First-principles data

## Cu(acac)2 adsorbed on Al-terminated θ-CuAl2(001) precovered with 1.6 CH3CH(CH2)CH3 per nm², 1.83 nm² cell, acac: acetylacetonate
optB88-vdW//rev-vdW-DF2 results
remark: the same calculation in rev-vdW-DF2 missed its lab check on clean surfaces; a bond is so stretched that an adsorbate may be little more than its pieces; the layer rearranges into a lower form than its reference; a pose with a barely broken bond is lower; an adsorbed state may be short-lived; it may split as it lands; it binds differently on the clean surface
change in adsorption energy from the clean surface (positive if weaker): -0.04 eV